{"formula": "aqueous complexation reaction [Ir(H2O)6]³⁺ + Cl⁻ = [IrCl(H2O)5]²⁺ + H2O", "xc": "ωB97M-V/SMD//B3LYP-D4 with 12 explicit outer waters plus a DLPNO-CCSD(T) correction found without them", "remark": "the same calculation in ωB97M-V/SMD missed its lab check; the method's mean absolute error on like measurements is 2.3 log units", "log stability constant (log₁₀ K) at 25 °C": 6.1}